With optB88-vdW, we obtain for P substituting for Sb (site 1 of 3) in Au5Sb3 (space group Pmm2) (1 in 12) (remark: doubtful: it includes the strain energy of another functional's geometry) an energy of substitution of 0.10 eV.
With r2SCAN meta-GGA, we obtain for Ga_{Sc}⁰ in ScInGa₂N₄ (space group C2/m, No. 12) (32-atom supercell, elemental reference states) an E_form of 4.00 eV.
With HSE06 hybrid DFT, we obtain for Cr_{Ga} in zincblende GaN (x_Cr = 12.5%) a calculated maximum bandgap in the neighbourhood of the Fermi energy of 1.830 eV, a calculated gap between the highest occupied and lowest unoccupied levels of 0.000 eV, a total magnetization of the cell of 3 μ_B and a maximum local spin moment of 2.582 μ_B. When undoped GaN (zincblende, F-43m) is measured, the band gap is 3.3 eV (0 K, direct).
Calculations on Rb₂NbVO₂I₈ (space group P1̄, No. 2) with DFT-LDA yield a net spin moment of 0.04 μB per atom.
Calculations on v_{Co}⁰ (next to 9 Co and 3 Fe) in FeCo₃ (space group R3̄m, No. 166) (Fe-rich limit, 36-atom supercell) with BEEF-vdW (remark: doubtful: it includes the strain energy of another functional's geometry) yield an E_form of 1.60 eV.
With HSE06 hybrid DFT, we obtain for the (100) surface of MgSe2 (space group C2/m) (9.2 Å film) a conduction band minimum below the vacuum level of 5.20 eV.
With optB88-vdW, we obtain for a (101̄0)-oriented surface of BaMgAu₂Zn₂ (space group P3̄m1, No. 164) (3.9-Å-thick slab) (remark: doubtful) a D(E) averaged from about 0.2 eV below to about 0.2 eV above E_F of 0.311 states/eV per atom.
Calculations on a film, in (001) orientation, of Co₂PtNi₂ (~8 Å thick ({110} of the parent tetragonal lattice), outermost Co replaced by Fe) with r2SCAN meta-GGA yield a net spin moment of 1.42 μB per atom.
Calculations on BaSr₃Se₃Te (space group Pmmm, No. 47) with AM05 (remark: doubtful: it includes the strain energy of another functional's geometry) yield a ΔH_mix relative to Ba₄Se₃Te (Pmmm) and Sr₄Se₃Te (Pmmm) of 7.120 meV atom⁻¹.
With SevenNet-0 (machine-learned potential), we obtain for MnFe₃ (space group P6₃/mmc, No. 194) a formation energy per atom of 0.02 eV per atom.
Calculations on a (101̄0)-oriented surface of Ru₅Ir (space group P6̄2m, No. 189) (8.1-Å-thick slab) with HSE06 hybrid DFT yield a D(E) averaged from about 0.2 eV below to about 0.2 eV above E_F of 0.952 states/eV per atom.
With EAM (force field), we obtain for FeCu₃PtPd₄ (space group Fmm2, No. 42) a cell volume per atom of 13.4 A^3/atom.
Calculations on AgO (space group P42/mmc) with r2SCAN meta-GGA yield a cell length a of 3.235 Å, a c-axis length of 5.547 Å, a D_calc of 7.086 g/cc, a nearest-neighbor distance averaged over all atoms of 2.131 Å and a mean bond length at the Ag site for 4-fold coordination of 2.131 Å. Measurements on AgO (P21/c) find a density of 7.44 g/cm³ (298 K).
With HISS, we obtain for a (112̄0)-oriented surface of CsCdTlCl₆ (space group P312, No. 149) (10.2-Å-thick slab) a calculated energy gap of 3.99 eV.
With r2SCAN meta-GGA, we obtain for Pb₄SnS₄Se (space group Imm2, No. 44) (remark: doubtful) an electron effective mass m* of 0.14 m_0.
Calculations on a (010)-oriented surface of GaAlB₂P₄ (space group Cm, No. 8) (8.7-Å-thick slab) with optB88-vdW (remark: doubtful: it includes the strain energy of another functional's geometry) yield a γ_surf of 1.03 J/m^2.
Calculations on the (010) surface of In4AlP2Sb3 (space group Imm2) (8.8 Å film) with HSE06 hybrid DFT yield a nearest-neighbor distance averaged over all atoms of 2.638 Å, a z_max − z_min of the slab's atomic positions of 7.714 Å and a shortest interatomic distance d_min of 2.457 Å.
With r2SCAN meta-GGA, we obtain for a (0001)-oriented surface of Ca₃Mg₄ (space group P6₃/m, No. 176) (13.6-Å-thick slab) a D(E) averaged from about 0.2 eV below to about 0.2 eV above E_F of 0.774 states/eV per atom.
With r2SCAN+SOC, we obtain for Si_{Ga} (site 3 of 3) in Ga₃Al₅P₅As₃ (space group Cm, No. 8) (sublattice concentration 1/6) an energy of substitution of 1.64 eV.
With SevenNet-l3i5 (machine-learned potential), we obtain for Se_{S} (next to 4 Cd) in Cd₄ZnS₄Te (space group I4̄m2, No. 119) (sublattice concentration 1/12) an energy of substitution of 0.05 eV.
Calculations on the (111) surface of Cs2ThCl6 (space group Fm-3m) (18.5 Å film) with GGA-PBEsol yield a γ_surf of 0.04 J/m^2.
With SG4, we obtain for Ba₂Ir₃O₈ (space group C2/m, No. 12) a D(E) averaged from about 0.4 eV below to about 0.4 eV above E_F of 0.469 states/eV per atom.
Calculations on the (001) surface of CoCu2Al8 (space group C2/m) (14.9 Å film) with HSE06 hybrid DFT yield a work function of 4.23 eV.
Calculations on Ba2CP2Br2 (space group C2/m) with r2SCAN meta-GGA (remark: doubtful) yield a hole effective mass (harmonic mean over directions) of 0.922 m_0.